trigonal PbOsPAs (space group P3m1, #156)
functional: DFT-r2SCAN
energy of formation: 0.16 eV per atom

tetragonal NiW (space group P4/mmm, #123)
functional: PET-OMat-S (machine-learned potential)
energy of formation: 0.08 eV per atom

rhombohedral In2O3
functional: vdW-DF-C09
remark: doubtful: it includes the strain energy of another functional's geometry
energy of formation: -1.83 eV per atom
experiment: formation enthalpy -925.92 kJ/mol (α, 298 K)

rhombohedral HfSiC2 (space group R3m, #160)
functional: rSCAN
energy of formation: -0.16 eV per atom

Ni2AuSn (space group Fm-3m)
functional: rSCAN
energy of formation: -0.09 eV per atom

tetragonal KLaRu2O6 (space group P4/mmm, #123)
functional: DFT-PBE
energy of formation: -1.69 eV per atom

orthorhombic Lu3MnO6 (space group Cmc2_1, #36)
functional: PBE+U
energy of formation: -3.53 eV per atom

rhombohedral Zr3VC2N2 (space group R3m, #160)
functional: optB86b-vdW
remark: doubtful: it includes the strain energy of another functional's geometry
energy of formation: -1.29 eV per atom

YPt2Si2 (space group I4/mmm)
functional: PW91
remark: doubtful: it includes the strain energy of another functional's geometry
energy of formation: -1.01 eV per atom

orthorhombic Cd2SnO4
functional: PBE+D3(BJ)
remark: doubtful: it includes the strain energy of another functional's geometry
energy of formation: -1.27 eV per atom

monoclinic TiSn3S4Se4 (space group Cm, #8)
functional: BLYP
remark: doubtful: it includes the strain energy of another functional's geometry
energy of formation: -0.43 eV per atom

zircon-type TbVO4
functional: PBE+U
energy of formation: -3.21 eV per atom

tetragonal NbTaB2 (space group P4/mmm, #123)
functional: DFT-PBE
energy of formation: -0.64 eV per atom

tetragonal MnPdNi6 (space group P4/mmm, #123)
functional: PET-OMat-S (machine-learned potential)
energy of formation: -0.04 eV per atom

Be5Zn (space group P6/mmm)
functional: PET-OMAD-S (machine-learned potential)
energy of formation: 0.10 eV per atom

rhombohedral Hf4TiCN4 (space group R3m, #160)
functional: DFT-PBE
remark: doubtful: it includes the strain energy of another functional's geometry
energy of formation: -1.56 eV per atom